{"formula": "rhombohedral InGa₃Sb₄(112̄0)", "sg": "R3m", "case": "8.9 Å thick", "xc": "LDA", "conduction band minimum below the vacuum level [eV]": 4.1}
{"formula": "hexagonal NiFe(112̄0)", "sg": "P6̄m2", "case": "7.4 Å thick", "xc": "PBEsol", "density of states within about 0.2 eV of the Fermi energy [states/eV per atom]": 1.065, "degree of spin polarisation around EF [%]": -68.46, "highest spin moment of any atom [μB]": 2.942}